Computed values

With r²SCAN, we obtain for As on the Si site in rhombohedral CoZrSiGe [R3m] (dopant: As, 12.5%) a DOS within ~0.4 eV of EF of 0.519 states/eV per atom.
With GGA-PBEsol, we obtain for monoclinic MoW₃O₈ [Cm] a DOS within ~0.4 eV of EF of 0.224 states/eV per atom.
Calculations on MoAlN2 [P3m1] with r²SCAN yield a formation energy of -0.7 eV atom⁻¹.
With AM05, we obtain for a (0001)-oriented film of iron (thickness of about 8 Å, with substitution of the outermost Fe by Ni) a DOS within ~0.2 eV of EF of 0.986 states/eV per atom, a spin polarisation in the vicinity of the Fermi level of 0.33 % and a highest spin moment of any atom of 2.231 μB.
With AM05, we obtain for a neutral Hf vacancy in cubic Cr₄MoHf [F4̄3m] (24-atom host supercell) a DOS within ~0.4 eV of EF of 0.875 states/eV per atom.
Calculations on a (112̄0)-oriented surface of trigonal Pt₂La₂SbP [P3m1] (6.6 Å thick film) with HSE06 yield a calculated minimum direct band gap of 0.477 eV.
Calculations on tetragonal Al₂FeSc [P4/mmm] with r²SCAN yield a V/N of 16 Å³ per atom.
Calculations on IrO2 [P42/mnm] with r²SCAN+D3(BJ) yield a formation energy of -0.9 eV atom⁻¹. In the lab, it shows a formation enthalpy of -241.5 kJ/mol (298 K).
With GGA-PBEsol, we obtain for a (1 0 0)-oriented surface of orthorhombic CoZr₃Ge₂ [Pnma] (10.6 Å thick film) a WF of 4.1 eV.
Calculations on tetragonal PtHfSr [P4/nmm] with MS0 (remark: doubtful: it includes the strain energy of another functional's geometry) yield a formation energy of -0.8 eV atom⁻¹.
With GGA-PBEsol, we obtain for Al substituting for Zn (next to 8 Hf, 1 Pt and 5 Zn) in Hf5PtZn4 [P4/mmm] (1 in 16) a DOS within ~0.4 eV of EF of 0.596 states/eV per atom.
With r²SCAN+rVV10, we obtain for W on the Sn site in cadmium tin phosphide chalcopyrite (1/8 substitution) a total magnetization of the cell of 2 μB and a highest spin moment of any atom of 0.980 μB.
With HSE06, we obtain for a neutral N interstitial in Hf4ZrC4N [R3m] (40-atom cell, from the pure elements) (remark: doubtful: it includes the strain energy of another functional's geometry) an energy of formation of 2.6 eV.
With SCAN, we obtain for the (110) surface of GeTe2 [I-42d] (6.2 Å film) a calculated band-gap energy of 0.0 eV. When GeTe2 (phase not stated) is measured, the optical gap is 0.81 eV (film, annealed at 160 °C, partly crystallised, Tauc plot).
Calculations on a (1 1 0)-oriented surface of tetragonal Al₄InCo₅ [P4/mmm] (6.0 Å thick film) with GGA-PBEsol yield an average nearest-neighbor distance of 2.440 Å, a vertical distance between the film's topmost and bottommost nuclei of 4.762 Å and a smallest interatomic separation of 2.380 Å.
Calculations on MoRh4 [I4/mmm] with PET-OMat-S (machine-learned potential) yield an elastic modulus C44 of 159.1 GPa, a Hill-averaged Poisson ratio of 0.269, a longitudinal sound speed in the polycrystalline material of 5.944 km/s, a transverse wave speed cT in a polycrystalline solid of 3.341 km/s and a ΘD (elastic) of 455.4 K.
Calculations on Rh substituting for Pd in delafossite PdCoO2 [R-3m] (1 in 7) with vdW-DF3-opt1 (remark: doubtful: it includes the strain energy of another functional's geometry) yield a ΔE_sub of 0.2 eV.
Calculations on Hf substituting for Sc in Sc2Ru3Ni [R-3m] (1 in 8) with HSE06 yield a ΔE_sub of 0.2 eV.
Calculations on AuBiAs [P213] with r²SCAN+rVV10 yield a V/N of 24 Å³ per atom.
With mBEEF, we obtain for Sr3Sn2GeF18 [Immm] an electron band mass of 0.72 m₀.
With HSE06, we obtain for a (001) film of FeF2 (about 10 Å thick, with Br for the outermost F) (remark: doubtful: the result may owe much to the strain of another method's geometry) an electron affinity χ of 3.7 eV.
Calculations on Pd7InGe2 [I4/mmm] with r²SCAN yield a calculated band-gap energy of 0.0 eV.
Calculations on a (0 1 0)-oriented surface of orthorhombic Pb₅Se₃Te₂ [Immm] (9.4 Å thick film) with GGA-PBEsol yield a valence band maximum below the vacuum level of 4.5 eV.
Calculations on Ba6Au3AsP2 [Immm] with r²SCAN yield a density ρ of 6.944 g/cc, an average nearest-neighbor distance of 3.410 Å, an a-axis length of 5.592 Å, a unit cell dimension b of 7.910 Å, a c-axis lattice parameter of 16.78 Å and a mean separation ⟨d⟩ between phosphorus and its 8 closest neighbors of 3.410 Å.
Calculations on Pd8CuIn2 [C2/m] with GGA-PBEsol yield a ΘD (elastic) of 286.6 K.
Calculations on tetragonal Co₃Fe₅V₈Ta₈ [P422] with MACE-MPA-0 (machine-learned potential) yield a transverse wave speed cT in a polycrystalline solid of 2.213 km/s and a ΘD (elastic) of 306.7 K.
Calculations on Ru5CoAl6 [Cmmm] with MS-PBEl (remark: doubtful: it includes the strain energy of another functional's geometry) yield a formation energy of -0.7 eV atom⁻¹.
Calculations on a neutral Au antisite on the La site in tetragonal Sn₄Au₃AgLa₂ [P4̄m2] (30-atom host supercell) with HSE06 yield a DOS within ~0.4 eV of EF of 0.304 states/eV per atom.
Calculations on a neutral Ta interstitial in Ta2Nb2MoP5 [P-6m2] (30-atom cell, from the pure elements) with N12 (remark: doubtful: it includes the strain energy of another functional's geometry) yield an energy of formation of 6.1 eV.
Calculations on Y on the Sr site (site 1 of 2) in rhombohedral Sr₃SbO₆ [R3̄] (1/12 substitution) with HSE06 yield a DOS within ~0.4 eV of EF of 0.502 states/eV per atom.
With GGA-PBEsol, we obtain for a neutral S vacancy (site 2 of 3) in rhombohedral PtSn₃S₇Te [R3m] (24-atom supercell, referenced to the pure elements) an energy of formation of 1.4 eV.
With r²SCAN, we obtain for a neutral Y antisite on the Ag site in monoclinic SnAgYTe₃ [P2₁/m] (24-atom host supercell) an average outward breathing displacement of the defect's nearest neighbours of 0.118 Å and a largest atomic shift in the host crystal of 0.707 Å.